First-principles data

tungsten disulfide, S primary knock-on atom (PKA), 2H polytype, bonded to 3 W, 150-atom cell at 0 K, at r2SCAN+rVV10's lattice, kicked along [0.8 -1 0.2 -0.14], 60° from pointing at a bonded neighbour, on a line that passes 1.4 Å from the S atom 2.8 Å ahead, one trajectory after a recoil of 14.3 eV by r2SCAN molecular dynamics -> time of the highest potential energy 105.3 fs, distance of the struck atom from its site (at the highest potential energy) 4.22 Å, closest S-S approach in the cell 1.75 Å, closest S-W approach in the cell 2.04 Å, closest W-W approach in the cell 2.86 Å
IGZO, O primary knock-on atom (PKA), layered, Ga/Zn-ordered structure, axes b < a < c, bonded to 3 In and 1 Zn, 182-atom cell at 0 K, kicked about 3° off [001], 60° from pointing at a bonded neighbour, on a line that passes 1.7 Å from the Zn atom 4.1 Å ahead, one trajectory after a recoil of 14.3 eV by r2SCAN molecular dynamics (remark: may be off, as a trajectory didn't conserve energy well) -> time of the highest potential energy 37.2 fs, distance of the struck atom from its site (at the highest potential energy) 2.94 Å, closest Ga-Ga approach in the cell 2.81 Å, closest Ga-In approach in the cell 3.27 Å, closest Ga-O approach in the cell 1.73 Å, closest Ga-Zn approach in the cell 2.89 Å